Computed values

Formula	System	Method	Remark	Result
regular Si-Si bond near the SiO2/Si0.5Ge0.5(001) interface with Si0.5Ge0.5 strained to Si	1.6 Å into the Si0.5Ge0.5 from interface 1, total charge 0, reaction: Si-Si + HF → Si-F + H-Si	HISS	one path at one site in one model; not checked against measurements	forward barrier 2.21 eV
Si_2O≡Si• center near the interface in model 2 of HfO2/SiO2 on Si(001)	0.5 Å into the Si from interface 4, the lower (001) face of Si against SiO2, total charge 0, reaction: Si• + H2 → Si-H + H	r2SCAN+rVV10	one path at one site in one model; the released atom ends up bonded, not free; the same calculation in HSE06 missed its lab check	forward barrier 0.88 eV; reverse barrier 1.10 eV; reaction energy (final less initial state) -0.23 eV
host In-O bond close to the interface of an amorphous SiO2 film on amorphous InGaZnO4	1.8 Å into the amorphous InGaZnO4 from interface 1, total charge 0, reaction: In-O + H2 → In-H + H-O	HSE06 hybrid DFT	one path at one site in one model; not checked against measurements	forward barrier 0.27 eV; reverse barrier 0.14 eV; reaction energy (final less initial state) 0.13 eV
an As dangling bond (backed by one Al, one Ga and one In) near the interface of Al2O3 on As-terminated In0.5Ga0.5As(001)	1.1 Å into the In0.5Ga0.5As from interface 1, the upper As-terminated (001) face of In0.5Ga0.5As against Al2O3, total charge 0, reaction: As-H → bare As + H on a nearby anion	r2SCAN meta-GGA	one path at one site in one model; not checked against measurements	forward barrier 0.84 eV
near-interface Si dangling bond with three O neighbours in SiO2 on the polar 4H-SiC surfaces	4.6 Å into the amorphous SiO2 from interface 1, the Si face, (0001), of 4H-SiC against SiO2, total charge 0, reaction: Si• + HCl → Si-Cl + H	LC-ωPBE	one path at one site in one model; a higher saddle may be missing; not checked against measurements	forward barrier 0.43 eV; reverse barrier 0.73 eV
vacant O site near the interface of SiO2 on the (001) surface of Si0.75Ge0.25 strained to Si	0.1 Å into the amorphous SiO2 from interface 1, total charge 0, reaction: Si-Si + H2O → Si-OH + H-Si	HSE06 hybrid DFT	one path at one site in one model; not checked against measurements	forward barrier 1.50 eV; reverse barrier 2.68 eV; reaction energy (final less initial state) -1.18 eV
regular Si-Si bonding site near the interface of Si(001) with Si4O5N2	0.1 Å into the amorphous Si4O5N2 from interface 2, total charge 0, reaction: among the atoms of Si-Si + H2O, a step that breaks Si-Si and O-H and forms Si-H, Si-O and Si-H	r2SCAN+rVV10	one path at one site in one model; a more direct path may be much lower; not checked against measurements	forward barrier 2.03 eV; reverse barrier 0.65 eV
O₂Si≡Si• centre near the SiO2/Si(110) interface	1.4 Å into the amorphous SiO2 from interface 1, total charge 0, reaction: Si• + H2O → Si-OH + H	HISS	one path at one site in one model; the released atom ends up bonded, not free; an end point may not be fully relaxed; more than one step, with one saddle converged; the path dips below its start; not checked against measurements	forward barrier 0.64 eV